At the PBE0-D3(BJ)//ωB97X-D3(BJ) level, the bimolecular oxidative-addition reaction between Co(CH2CHCH2)(CO)2(g) and SiH4(g) producing CoH(CH2CHCH2)(SiH3)(CO)2(g) (remark: the same calculation in ωB97M-V missed its lab check on activation energies; part of the path wasn't followed, so the barrier may be higher) shows a 298 K enthalpy of the transition structure on the singlet PES relative to infinitely separated reactants of -14.1 kJ mol⁻¹. At the CCSD(T)//ωB97X-D3(BJ) level, the metathesis reaction BBr3 + AlCl3 → BBr2Cl + AlBrCl2 in the gas phase (remark: not checked against measurements; its basis overbinds saddles with such heavy atoms, so the barrier is probably too low) shows a ΔHTS (298 K, singlet, step 2 of 2, vs. separated reactants) of -24.5 kJ mol⁻¹. According to ωB97M-V//ωB97X-D3(BJ), vapor-phase SiH2 insertion into a bond of RhH(CO)4 producing Rh(SiH3)(CO)4 (remark: this method missed its lab check on activation energies; a lower saddle may exist) has a ΔHTS (298 K, singlet, step 2 of 2, vs. separated reactants) of -50.8 kJ mol⁻¹. According to ωB97M-V//ωB97X-D3(BJ), the gas-phase reaction IrF6 + HCl → IrClF5 + HF (remark: this method missed its lab check on activation energies; one step's saddle wasn't found in DFT; strong spin-orbit coupling is left out) has a transition-state enthalpy at 298 K (relative to the separated reactants, quartet path, step 2 of 2) of 98.0 kJ/mol.